[r2SCAN on r2SCAN+rVV10 geometries] NiSi(010) (clean surface, Pnma indexing, b = shortest axis), N atom (bonded to 2 C and Si, and to Si of the surface) of intact adsorbed SiH2(NEt2)2, coverage 0.44 per nm² (remark: the thin slab distorts; the surface is metastable, as it has a lower form): Bader effective charge of nitrogen in the ground state = -1.61 e, Bader charge of N with the core hole (hole charge included) = -1.38 e, adsorbate Bader electron gain in the core-hole state (overstates charge transfer) = 0.49
[r2SCAN on r2SCAN+rVV10 geometries] (111)-oriented TiN with one NH on every N site of the next growth layer, surface N atom (bonded to 3 Ti, and to Ti of the adsorbate; 0.1 Å above the adsorbate-free surface's top heavy atom) beside the adsorbed product of the step N-H* + TiF4 → N-TiF3* + HF, coverage 1.08 per nm² (remark: an idealized termination; the product may have lower forms): Bader effective charge of nitrogen in the ground state = -1.53 e, Bader charge of N with the core hole (hole charge included) = -1.32 e
[r2SCAN on r2SCAN+rVV10 geometries] bare AlN(10-10) surface, surface N atom (bonded to 3 Al, and to Si of the adsorbate; 0.2 Å above the adsorbate-free surface's top heavy atom) beside the adsorbed product of the step Si2Cl6 → SiCl3* + SiCl3* (SiCl3 = trichlorosilyl), coverage 1.08 per nm² (remark: the product may have lower forms): Bader effective charge of nitrogen in the ground state = -2.35 e, Bader charge of N with the core hole (hole charge included) = -1.76 e
[r2SCAN on r2SCAN+rVV10 geometries] bare GaN(10-10) surface, surface N atom (bonded to 3 Ga, and to Si of the adsorbate; 0.1 Å above the adsorbate-free surface's top heavy atom) beside reacted SiH(NMe2)3 (split into C4H13N2Si (on Ga and N) and C2H6N (on Ga)), coverage 1.01 per nm² (remark: other products may be lower): Bader effective charge of nitrogen in the ground state = -1.88 e, Bader charge of N with the core hole (hole charge included) = -1.50 e
[r2SCAN on r2SCAN+rVV10 geometries] hydroxylated β-Ga2O3(010) at a terminal OH coverage of 5.8 nm⁻² and a bridging OH coverage of 5.8 nm⁻², N atom (in C6H18N3Zr; bonded to 2 C and Zr; one of 2 alike) of the adsorbed product of the step O-H* + Zr(NMe2)4 → O-Zr(NMe2)3* + HNMe2, coverage 0.73 per nm² (remark: the product may have lower forms): Bader effective charge of nitrogen in the ground state = -1.29 e, Bader charge of N with the core hole (hole charge included) = -1.21 e, adsorbate Bader electron gain in the core-hole state (overstates charge transfer) = 0.19, CLS_max − CLS_min for N 1s over like atoms (initial state) = 0.20 eV
[r2SCAN on r2SCAN+rVV10 geometries] (-111)-oriented monoclinic HfO2 after surface hydroxylation (2.3 × 10¹⁴ terminal and 2.3 × 10¹⁴ bridging OH groups/cm²), N atom (in C6H18N3Sn; bonded to 2 C and Sn, and to Hf of the surface; one of 2 alike) of the adsorbed product of the step O-H* + Sn(NMe2)4 → O-Sn(NMe2)3* + HNMe2, coverage 0.76 per nm² (remark: the product may have lower forms): Bader effective charge of nitrogen in the ground state = -1.26 e, Bader charge of N with the core hole (hole charge included) = -1.19 e, adsorbate Bader electron gain in the core-hole state (overstates charge transfer) = 0.23, CLS_max − CLS_min for N 1s over like atoms (initial state) = 0.21 eV
[r2SCAN on r2SCAN+rVV10 geometries] hydroxylated monoclinic ZrO2(-111) surface (4.5 bridging OH/nm²), N atom (bonded to N) of intact adsorbed N2O, coverage 0.75 per nm² (remark: less sure, as electrons probably drifted into a level that the hole pulls down): Bader charge of N with the core hole (hole charge included) = -0.23 e, adsorbate Bader electron gain in the core-hole state (overstates charge transfer) = 0.38
[r2SCAN on r2SCAN+rVV10 geometries] bare β-Si3N4(0001), N atom (bonded to C and W) of intact adsorbed W(NtBu)2(NMe2)2, coverage 0.67 per nm² (remark: the surface is metastable, as it has a lower form; partly dissociated, with a bond stretched by over 18%; less sure, as electrons probably drifted into a level that the hole pulls down): Bader charge of N with the core hole (hole charge included) = -1.04 e, adsorbate Bader electron gain in the core-hole state (overstates charge transfer) = 0.43
[r2SCAN meta-GGA] hexagonal BN, B–vacancy defect pair (BN–VN), at the measured lattice, charge +1 (remark: leaves out electrons in basins with no nucleus): Bader partial charge q on one nitrogen atom lying 3.6 Å from the defect center = -2.21 e, Bader partial charge q on one nitrogen atom lying 3.8 Å from the defect center = -2.19 e, Bader partial charge q on one boron atom lying 3.9 Å from the defect center = 2.23 e, Bader partial charge q on one boron atom lying 4.4 Å from the defect center = 2.22 e
[r2SCAN on r2SCAN+rVV10 geometries] clean Cu(111) surface, N atom (bonded to 2 C and Hf; N-C 1.45 to 1.46 Å, N-Hf 2.06 Å) of intact adsorbed Hf(NEtMe)4, coverage 0.67 per nm² (remark: the hole is probably overscreened in this small cell; a charge-transfer final state, so the main line may lie higher): Bader charge of N with the core hole (hole charge included) = -1.19 e, adsorbate Bader electron gain in the core-hole state (overstates charge transfer) = 0.52